Si-decorated Σ9 (114)[1-10] symmetric tilt grain boundary in bcc W, substituting for W, 1.17 solute atoms per nm²; LAK + Landauer transport (remark: the same calculation in r2SCAN missed its lab check on pure metals' clean boundaries; may not be converged); specific resistance added to the clean boundary's: 0.030 fΩ m²; specific resistance: 1.58 fΩ m²; mean electron reflection probability: 54.7 %; Landauer conductance per area: 0.3468 ×10¹⁵ S/m²